Q: What does optB88-vdW//rev-vdW-DF2 give for Ti(N(CH3)2)2Cl2 adsorbed on Al-terminated γ-TiAl(110) precovered with 3.7 CH3CH(CH2)CH3 per nm² (1.37 nm² of surface per periodic cell) (remark: may include a further rebuilding of the surface; a rough estimate, and no saddle; the path's top lies elsewhere)?
A: The penetration barrier through the adlayer, relative to the gas-phase molecule is 1.43 eV.